Computed values

Ta5W4Co in P4/mmm by r2SCAN+rVV10 => electronic density of states near the Fermi level (within about 0.4 eV) 0.695 states/eV per atom
CoNi4Cu3 in P2/m, neutral nickel on the cobalt site (Ni_Co), supercell of 32 atoms by r²SCAN => electronic density of states near the Fermi level (within about 0.4 eV) 0.989 states/eV per atom, spin polarization around the Fermi energy -58.19 %, net magnetic moment of the simulation cell (spin only) 14.34 Bohr magnetons, largest atomic spin magnetic moment 2.057 Bohr magnetons
wurtzite-derived beryllium silicon nitride(100), 10.0-Å-thick slab by WC => electron affinity χ 3.17 eV
W2MoCrN4(11-20) in P-6m2, 5.6-Å-thick slab by PBEsol+DMFT => maximum dynamically screened moment of a d shell in the paramagnetic state 1.648 Bohr magnetons, largest instantaneous d-electron local moment 2.437 Bohr magnetons, QP mass enhancement 2.043